crystal  method  remark  result
half-Heusler YPtSb (100)/chalcopyrite MgGeP2 (110) stack  r2SCAN+rVV10  -  work of separation 1.37 J/m²; shortest distance across 2.35 Å; interface dipole -0.93 eV
scheelite-type CaZnF4 (001)/orthorhombic CdP2 (100) stack  r2SCAN+rVV10  -  work of separation 0.49 J/m²; shortest distance across 2.64 Å; interface dipole -0.49 eV
antifluorite Na2Te (110)/orthorhombic LaYO3 (100) stack  r2SCAN+rVV10  -  work of separation 0.61 J/m²; shortest distance across 2.21 Å; interface dipole 0.00 eV
tetragonal GeO2 (110)/orthorhombic AlInN2 (010) [wurtzite (10-10)] stack  r2SCAN+rVV10  -  work of separation 0.68 J/m²; shortest distance across 2.20 Å; interface dipole 0.30 eV
F-43m BeTe(110) on I-42d ZnSiAs2(110)  r2SCAN+rVV10  -  work of separation 1.39 J/m²; shortest distance across 2.19 Å; interface dipole -0.20 eV
P-AuBr (001)/cubic Ge (100) stack  r2SCAN+rVV10  -  work of separation 0.31 J/m²; shortest distance across 3.04 Å; interface dipole -0.45 eV
orthorhombic VB (001)/orthorhombic CaB2O4 (001) stack  r2SCAN+rVV10  this method failed a lab check: work of separation  work of separation 1.28 J/m²
orthorhombic Zn2SnO4 (101) [spinel (111)]/trigonal Hf2N2S (0001) stack  r2SCAN+rVV10  -  work of separation 1.60 J/m²; shortest distance across 1.87 Å; interface dipole -1.79 eV
Ti-terminated PbTiO3 (100) (tetragonal perovskite type) with an Ir (001) overlayer  r2SCAN+rVV10  this method failed a lab check: a work of adhesion's change between two substrates  work of separation 1.84 J/m²; work of adhesion (at most twice the metal's surface energy) 1.84 J/m²; contact angle 119 degrees
rhombohedral RbHoSe2 (0001)/t-ZrO2 (101) stack  r2SCAN+rVV10  -  work of separation 0.20 J/m²; shortest distance across 3.09 Å; interface dipole -1.09 eV
tetragonal MoO2 (001)/cubic CaTe (100) stack  r2SCAN+rVV10  this method failed a lab check: work of separation  work of separation 0.79 J/m²
tetragonal Cu2ZnGeS4 (110)/cubic La2Hf2O7 (110) stack  r2SCAN+rVV10  -  work of separation 0.51 J/m²; shortest distance across 1.90 Å; interface dipole 1.07 eV
high-temperature BaSiO3 (001)/InSe (0001) (P-6m2) stack  r2SCAN+rVV10  -  work of separation 0.29 J/m²; shortest distance across 3.19 Å; interface dipole -0.42 eV
tetragonal Ba2OTe (001)/orthorhombic AlGaN2 (010) [wurtzite (10-10)] stack  r2SCAN+rVV10  -  work of separation 1.15 J/m²; shortest distance across 2.68 Å; interface dipole -1.83 eV
orthorhombic ScAlN2 (100) [wurtzite (11-20)]/rhombohedral CrCl3 (0001) stack  r2SCAN+rVV10  -  work of separation 0.59 J/m²; shortest distance across 2.70 Å; interface dipole -1.86 eV
Fe2P-type Pd2Si (10-10)/monoclinic CoGe (110) stack  r2SCAN+rVV10  -  work of separation 3.21 J/m²; shortest distance across 2.26 Å; contact potential -0.07 eV